Computed values

formula & symmetry & case & theory & remark & result \\
\hline
cubic Sc2O3 & Ia-3 & interstitial H, in the lowest form on its migration path & HSE06 & a rival form or path lies close; not checked against measurements & relaxation volume at charge -1, Fermi level at the top of the valence band 3.7 Å³; charge-state -1 relaxation volume, Fermi level pinned to the conduction band edge 2.4 Å³ \\
zinc-blende ZnSe & F4̄3m, no. 216 & titanium incorporated on the zinc sublattice (Ti_Zn), in its lowest form at each charge & DD-r²SCAN & not checked against measurements & relaxation volume ΔV_rel of the 0 charge state 9.2 Å³; formation energy sensitivity to equibiaxial tensile strain in the (001) plane for the defect with charge 0, ∂E_form/∂ε -32 meV/%; strain derivative of the defect formation energy under uniaxial tension along [110], charge state 0 -16 meV/% \\